First-principles data

formula; symmetry; system; theory; remark; result
Pt₅Ag₇; Pm, no. 6; neutral missing Pt atom (v_Pt) (site 1 of 5), calculated in a cell of 36 atoms; r2SCAN meta-GGA; -; DOS within ~0.4 eV of EF 0.441 states/eV per atom
K₄CdBr₆; R-3c, no. 167; neutral Cu in an interstitial position (Cuᵢ), calculated in a cell of 44 atoms; DFT-LDA; doubtful: the moment doesn't fit the electron count, so bands are partly filled on this k-mesh; "total magnetic moment per cell 0.750 μ_B; maximum local spin moment 0.329 μ_B"
MgCd₂STe₂; Cm, no. 8; Sb substitutional on Te (Sb_Te) (next to 2 Cd and 2 Mg), 1 of 12 replaced; HSE06 hybrid DFT; doubtful: it includes the strain energy of another functional's geometry; substitutional energy 2.4 eV
MnFeAl₂; Cmcm, no. 63; neutral antisite Al on the Fe sublattice (Al_Fe), calculated in a cell of 32 atoms; DFT (PBEsol); -; "DOS within ~0.4 eV of EF 0.948 states/eV per atom; spin polarization ratio near the Fermi energy -66.49 %; total magnetic moment per cell 18.72 μ_B; maximum local spin moment 2.163 μ_B"
Ba2CaFeO6; Fm-3m; (110) surface, 5.8 Å film; r2SCAN meta-GGA; -; magnetic moment 0.2 μB/atom
YTi₃Pd₁₂; P4/mmm, no. 123; neutral B in an interstitial position (Bᵢ), calculated in a cell of 32 atoms; DFT-LDA; -; DOS within ~0.4 eV of EF 0.930 states/eV per atom
BaAuAl2Ge; I4mm; -; r2SCAN+SOC; -; enthalpy of formation -0.6 eV/atom
BaFeO₆I; P312, no. 149; (11-20) surface plane, d_slab = 7.9 Å; DFT (PBEsol); "not the ground state; doubtful: the cells may be in different spin or electronic states, so their differences needn't come from the stated change"; magnetic moment 0.3 μB/atom
CaY2ZrP4; P2/m; Nb substituting for Zr, 1 in 4; optB88-vdW; -; DOS within ~0.4 eV of EF 0.196 states/eV per atom
W2VReS8 (tungsten vanadium rhenium sulfide); Imm2; neutral antisite rhenium on the sulfur sublattice (site 4 of 4), 24-atom simulation cell; DFT (PBEsol); -; "total magnetic moment per cell 3 μ_B; maximum local spin moment 2.799 μ_B"
CsPo; P6₃/mmc, no. 194; (11-20) surface plane, d_slab = 9.3 Å; r2SCAN+rVV10; doubtful: it includes the strain energy of another functional's geometry; surface energy 0.3 J m-2
MnFe₂Pd₂Ni₇; P-4m2, no. 115; Pt substitutional on Pd (Pt_Pd), 1 of 8 replaced; PET-OMat-S (machine-learned potential); -; substitutional energy -0.5 eV
Zr₂TiSnTe₈; P2/m, no. 10; ultrathin sheet, number of layers: 2; r2SCAN meta-GGA; -; E_vac − EF 5.3 eV
Sc₃AgAl₃Ge₂; P31m, no. 157; neutral missing Al atom (v_Al), calculated in a cell of 27 atoms; r2SCAN meta-GGA; -; "average outward displacement of the defect's nearest neighbors -0.025 Å; maximum displacement of a host atom from its unrelaxed position 0.148 Å"
Sc2TiMnSi2; P-4m2; -; DFT-LDA; -; magnetic moment 0.1 μB/atom
FrGaSSe; P-1, no. 2; -; HSE06 hybrid DFT; -; cell volume per atom 35 Å3/atom
Ag₂Cu₃Al₅; Cm, no. 8; Pt substitutional on Ag (Pt_Ag) (12-fold site), Pt doping level: 25%; r2SCAN meta-GGA; -; DOS within ~0.4 eV of EF 0.229 states/eV per atom
MgTaRh₂; I4/mmm, no. 139; neutral missing Ta atom (v_Ta), calculated in a cell of 32 atoms; HSE06 hybrid DFT; -; DOS within ~0.4 eV of EF 0.334 states/eV per atom
ScPdIn₂; -; (001)-cut slab, ≈11-Å-thick layer with the outermost In substituted by Al, indices in the ordered crystal's lattice basis; HSE06 hybrid DFT; -; DOS within ~0.2 eV of EF 0.465 states/eV per atom
Ti₅Mo; P-1, no. 2; (110) surface plane, d_slab = 10.5 Å; mTASK; -; E_vac − EF 3.3 eV
KFeO2; I-42d; Rb substituting for K, 1 in 8; PBEsol+DMFT; -; "maximum dynamically screened moment of a d shell in the paramagnetic state 4.639 μ_B; instantaneous d-shell moment (maximum over sites) 4.672 μ_B"
Cu3AsS4; P-43m; Pd substituting for As, 1 in 4; r2SCAN meta-GGA; -; "cell parameter a 5.254 Å; average distance from the impurity site to the 4 nearest atoms 2.333 Å; volume change per atom -0.310 %"
Ba₂LaTaO₆; R-3, no. 148; neutral antisite La on the Ba sublattice (La_Ba), calculated in a cell of 30 atoms; HSE06 hybrid DFT; -; "theoretical largest spacing between adjacent energy levels near the Fermi level 4.829 eV; theoretical HOMO-LUMO gap 0.000 eV; maximum local spin moment 0.190 μ_B"
perovskite ZnGeO₃; Pnma, no. 62; S substitutional on O (S_O) (4-fold site), 1 of 24 replaced; r2SCAN meta-GGA; -; substitutional energy 4.0 eV
Ta5Mn4Fe; P4/mmm; (110) surface, 8.6 Å film; HSE06 hybrid DFT; doubtful: it includes the strain energy of another functional's geometry; surface energy 2.4 J m-2
K₂MoO₂S₂; C2/c, no. 15; (001) surface plane, d_slab = 4.1 Å; HSE06 hybrid DFT; -; EA 2.7 eV
LaIrSn3; I4mm; (100) surface, 7.1 Å film; DFT (PBEsol); -; theoretical bandgap energy 0.0 eV
Sc₈P₃S₄; C2/m, no. 12; neutral missing S atom (v_S) (site 3 of 3), calculated in a cell of 30 atoms; DFT-LDA; -; DOS within ~0.4 eV of EF 0.481 states/eV per atom
Ag₄CuIn; P4/mmm, no. 123; neutral missing Cu atom (v_Cu), calculated in a cell of 24 atoms; r2SCAN meta-GGA; -; DOS within ~0.4 eV of EF 0.300 states/eV per atom
PbTi₂SnO₆; Amm2, no. 38; neutral native Sn interstitial (Snᵢ), calculated in a cell of 30 atoms; DD-r2SCANH; -; theoretical HOMO-LUMO gap 1.079 eV
K₂CuBr₃; Pnma, no. 62; neutral missing K atom (v_K) (7-fold site), calculated in a cell of 48 atoms; HSE06 hybrid DFT; -; "theoretical largest spacing between adjacent energy levels near the Fermi level 3.404 eV; theoretical HOMO-LUMO gap 0.000 eV; total magnetic moment per cell 1 μ_B; maximum local spin moment 0.145 μ_B"
Hf₃Zr₂TaN₆; P3m1, no. 156; -; DFT (PBEsol); -; K0 286 GPa